Simulation summary

## ordered Al₀.₅InGa₀.₅O₃ (space group R3)
LAK results
remark: doubtful: it includes the strain energy of another functional's geometry
energy of mixing from In3GaO6 and Al3GaO6 in the R3 structure: 32.03 meV/atom

## ordered AlIn₀.₅Ga₀.₅O₃ (space group R3)
HSE06 results
remark: doubtful: it includes the strain energy of another functional's geometry
energy of mixing from In3GaO6 and Al3GaO6 in the R3 structure: 36.42 meV/atom